DFT results

Hf₂C (space group P3̄m1) by HSE06 (remark: without LO-TO splitting) => highest Γ-point phonon frequency 584 cm-1
CsRbMg₃SiAs₄ (space group P2) by PBEsol (remark: doubtful) => static dielectric constant ε0 13.7
HfNiP (space group P-6m2), -2.4% biaxial strain in the (0001) plane by r2SCAN => a 3.633 Å, length of lattice vector c 3.663 Å, D_calc 10.64 g cm⁻³, average distance from each atom to its closest neighbor 2.326 Å, shortest bond length from P to its first coordination sphere 2.097 Å, longest center-to-vertex distance in the P coordination polyhedron 2.097 Å
Zr2TiN3 (space group Immm) by PBEsol => longitudinal wave velocity of the polycrystalline aggregate 8.474 km s⁻¹, polycrystalline transverse sound velocity 4.910 km s⁻¹, θD from elastic constants 728.7 K